Simulation summary

[r²SCAN] Ti2TaRe2Au2 (I4/mmm): G = 104 GPa, modulus of elasticity = 270 GPa
[r²SCAN] Zr3Si2 (P4/mbm): mean E_vac for a set of vacancies = 2.53 eV
[r²SCAN+rVV10] Zn2NiB2F14 (R-3), (0001) surface plane: E_vac − E_CBM (semilocal DFT) = 9.18 eV, semilocal IP = 11.15 eV
[r²SCAN] BaV2O6 (Pmc21): net magnetization = 0.00 μ_B/atom
[HSE] CrY2O6 (P42/nnm): computed minimum direct band gap = 3.79 eV
[r²SCAN] Co16Ta6Si7 G phase, (100) surface plane: WF = 4.67 eV
[r²SCAN, of the electrons alone, at long wavelengths] calcium metatantalate (Pbcn): birefringence = 0.098, refraction index = 2.013
[r²SCAN] TlLuF6 (R-3), (11-26) surface: γ_surf = 0.62 J/m2
[r²SCAN] SnNiScLi (F-43m): calculated density = 6.12 g/cm3, formation energy with respect to competing phases = -56 meV/atom, cohesion energy = 4.01 eV atom⁻¹
[r²SCAN] Lu4Rb3CsO8 (R-3m), (01-15) surface plane: γ_surf = 0.68 J/m2
[r²SCAN] InPt2Pa (P21/m): net magnetization = 0.00 μ_B/atom
[r²SCAN] Ir2Rh2Si3As (Pc): G = 98 GPa, modulus of elasticity = 253 GPa